r²SCAN with spin–orbit coupling run on Cs3BAs2 (space group C2/c), electrons finished: maximum power factor divided by relaxation time at room temperature = 10 ×10¹⁰ W/(m K² s), maximum power factor divided by relaxation time at 600 K = 25 ×10¹⁰ W/(m K² s), maximum power factor divided by relaxation time at 900 K = 33 ×10¹⁰ W/(m K² s)